thermal ALD of ScSi on Sc/Si-terminated ScSi(010) (axes c < a < b) from Sc(Me-amd)3, then SiH3Cl, doses: 10 Pa for 2 s then 100 Pa for 10 s, with 5 s purges, Me-amd: N,N'-dimethylacetamidinate; a mean-field microkinetic model on r2SCAN+rVV10//rev-vdW-DF2 (worse than guessing on published processes) (remark: this model missed its lab check; the model has no silicide that is richer in Si; the model has no sink for the precursor's carbon, so any that stays limits growth; no growth of ScSi, with solid SiC favoured; that may be false, as this functional puts deposition too far uphill); net Sc growth per cycle (100 °C) 0.00 atoms/nm²; net Sc growth per cycle (200 °C) 0.00 atoms/nm²; net Sc growth per cycle (300 °C) 0.00 atoms/nm²; net Sc growth per cycle (400 °C) 0.0050 atoms/nm²